| compound | space group | case | theory | strain energy per atom [meV/atom] | average in-plane stress (tensile positive) [GPa] |
|---|---|---|---|---|---|
| BiNbO₄ | #36 | +1% biaxial strain in the (001) plane | PET-OMAD-S (machine-learned potential) | 1.916 | 2.229 |